[transition-state theory on rev-vdW-DF2//r2SCAN+rVV10 (no better than guessing on published processes)] bare Mo(110) vs. a-HfO2 (6.7 OH/nm²), initial uptake of MoF6 with no inhibitor, precursor at 10 Pa (remark: this method missed its lab check on sticking probabilities; first steps on ideal surfaces, not a film's selectivity; one patch of a glass that a learned potential made; this approach missed its lab check on selectivity; uptake on HfO2 may be too high; uptake on Mo(110) may be too high): log10 of the uptake selectivity for Mo(110) over HfO2 (ratio of rates) at 250 °C = 0.0, log10 of the uptake selectivity for Mo(110) over HfO2 (ratio of rates) at 400 °C = 0.0, log10 of the uptake selectivity for Mo(110) over HfO2 (ratio of rates) at 550 °C = 0.0